{"formula": "LiNbSe3", "sg": "P4mm", "xc": "DFT (PBE)", "remark": "doubtful: it relaxed to a cell whose proportions differ from the given one's by over 8%", "enthalpy of formation [eV atom⁻¹]": -0.67}
{"formula": "monoclinic GeSi₇", "sg": "Cm", "xc": "HSE06@PBE", "computed electronic band gap [eV]": 0.92}